First-principles data

GaAsO3 in Pcca; r²SCAN; V/N: 12.7 A^3/atom
Ba3N4Np in Pmn21, no. 31; HSE06; calculated smallest direct gap: 1.68 eV
CdLi4 in C2/m, no. 12; r²SCAN; average net Bader charge per Li atom: 0.84 e; average net Bader charge per Cd atom: -3.35 e
RbGeSbBr6 in P312; HSE06; calculated bandgap energy: 3.39 eV
NaCdSbS3 in C2/c; r²SCAN; band-gap shift per unit pressure: -212 meV/GPa; calculated band gap volume deformation potential: 4.74 eV; calculated V(∂E_g^dir/∂V): 6.51 eV; bulk modulus B: 22.4 GPa
AuSn5Te4 in I4/mmm, no. 139; r2SCAN+rVV10; D(E_F) with spin-orbit interaction: 0.29 per eV per atom
Y5Ir2Ag in I4/mcm; r²SCAN; interband imaginary permittivity ε″ at 3 eV: 9.7; interband imaginary permittivity ε″ at 5 eV: 5.1
GeLaRh6Sb3 in P-6m2, no. 187; r²SCAN; Bader volume averaged over La sites: 20.7 Å³; Bader volume averaged over Rh sites: 17.5 Å³; Bader volume averaged over Ge sites: 12.6 Å³; Bader volume averaged over Sb sites: 18.9 Å³
C20H32Ag2N6O6P2 in P-1; HSE06; calculated smallest direct gap: 3.58 eV; calculated band gap in the presence of spin-orbit coupling: 3.58 eV
Sb5U3Zr in P63/mcm, no. 193; r2SCAN+rVV10; D(E_F) with spin-orbit interaction: 0.61 per eV per atom
Ba4Ir3O12Ta in R-3m, no. 166; HSE06; calculated smallest direct gap: 1.67 eV; calculated band gap in the presence of spin-orbit coupling: 1.21 eV; calculated spin-orbit-corrected direct band-gap energy: 1.44 eV
In3La3Pt2Rh in P-62m, no. 189; r²SCAN; first-neighbor distance r(Rh–In): 2.78 Å; first-neighbor distance r(Pt–In): 3.01 Å; first-neighbor distance r(La–Pt): 3.11 Å